Simulation summary

formula, symmetry, system, theory, remark, static dielectric constant
ScTaO4, I41/a, -, DFT (PBEsol), -, 59.7
Na2CaGeCl6, R3, at 2 GPa, DFT (r2SCAN), -, 11.2
Li2LaBiTe4, P2/m, -, DFT (PBEsol), -, 49.9
MgGa2SeSTe2, P1, -, DFT (r2SCAN), -, 9.5
rhombohedral Pb3CdSTe3, No. 160, -, DFT (PBEsol), doubtful, 113.4
ZnAlPS, R3m, -, DFT (PBEsol), -, 9.9
Sn2TaNbO7, Cm, -, DFT (r2SCAN), -, 34.7
triclinic ScBi2SbS6, No. 1, +1.2% uniaxial strain along [001], DFT (r2SCAN), -, 29.8